Ge11Si (Cm, monoclinic) | GGA-PBE | lattice constant a: 21.05 Å | lattice constant b: 4.060 Å | lattice constant c: 7.015 Å | density: 4.856 g/cm³ | mean distance to the nearest neighbour: 2.471 Å | β of the conventional cell: 109.4 °
ordered Si0.5Ge0.5 (P2_1/m, monoclinic), +1.2% isotropic strain within the (001) plane | GGA-PBEsol | volume: 21.9 Å³ per atom
PbZrO3 (Amm2, orthorhombic) | WC (remark: doubtful: it includes the strain energy of another functional's geometry) | energy relative to the Pm-3m structure: -42.75 meV/atom
Bi2Al4O9 (Pbam, orthorhombic) | HSE06@PBE | theoretical smallest direct gap: 3.986 eV
VAuZn2 (P4/mmm) | GGA-PBE | theoretical band gap: 0.00 eV
PtAl4 (C2/m, monoclinic), at 10 gigapascals | r²SCAN | density of states within about 0.2 eV of the Fermi level: 0.285 states/eV per atom
Al5NP2As2 (R3m) | PET-MAD-S 1.6 (machine-learned potential) | elastic constant C44: 42.02 GPa
Mg4ZnSb (R-3m, rhombohedral) | GGA-PBEsol (remark: doubtful) | density of states within about 0.2 eV of the Fermi level: 0.251 states/eV per atom